Computed values

An O atom (neighbours Ga at 1.93 Å (which has 5 O), In at 2.05 Å (5 O), In at 2.10 Å (6 O), Zn at 2.34 Å (5 O)) in am-InGaZnO₄ (pristine, quenched model 1, 1 eV broadening, energies calibrated against the measured ZnO peak) was studied in r²SCAN with a full core hole (remark: not checked against measurements; a learned potential made the glass), where its O K-edge absorption intensity at the top of peak 1 of 2 (as a cross section) equals 1.02 Mb and its peak absorption cross section at the oxygen K edge (2nd peak out of 2) equals 0.80 Mb.